cubic ScAl (Pm3̄m), indium impurity atoms dissolved, element-rich limits at μ_i = μ_i(pure element) or where a vacancy formation energy reaches zero, other compounds neglected | PBEsol on r²SCAN geometries (remark: the same calculation in r2SCAN missed its lab check; this route is in doubt) | Q (V_Sc mechanism, equilibrium, Sc-rich, from the most stable site) 4.77 eV | Q (V_Al mechanism, equilibrium, Sc-rich, from the most stable site) 3.10 eV | Q (V_Sc mechanism, equilibrium, Al-rich, from the most stable site) 1.97 eV | Q (V_Al mechanism, equilibrium, Al-rich, from the most stable site) 4.04 eV